We ran PET-OMat-S (machine-learned potential) on Cu2ZnBr4 (space group P-42m) and found that its E_form is -0.65 eV per atom.
When In4SbP3 (space group Cm) is calculated with DFT-PBEsol, the E_form is -0.13 eV per atom.
When InGaSSe2 (space group Cc, No. 9) is calculated with optB86b-vdW (remark: doubtful: it includes the strain energy of another functional's geometry), the E_form is -0.53 eV per atom.
We ran PET-MAD-S 1.6 (machine-learned potential) on LaPdGe2Si (space group I4mm, No. 107) and found that its E_form is -0.71 eV per atom.